Calculated properties

[GGA-PBEsol] bcc Fe (Im-3m), (111) surface, 4.9 Å film: magnetic moment = 2.71 μB/atom